DFT results

Crystal & Space group & Method & Bulk modulus K [GPa] \\
\hline
Ba$_{4}$Ca$_{3}$ScSb$_{4}$ & I-42m & GGA-PBEsol & 31 \\